Calculated properties

We ran the study of a defect (r²SCAN, along one configuration coordinate) on a substitutional vanadium impurity at the aluminum site in CuCdAlS₃ in Cm and found that its defect luminescence FWHM at 300 K is 0.35 eV and its Huang–Rhys parameter S of the defect center is 11.0.
When FeCo₃Ge in Cmcm is calculated with DFT-r2SCAN, the ρ is 8.86 g cm⁻³, the energy relative to the most stable decomposition products is 37 meV/atom, the cohesive energy Ec is 4.67 eV/atom and the electronic density of states at the Fermi level N(EF) is 0.52 per eV per atom.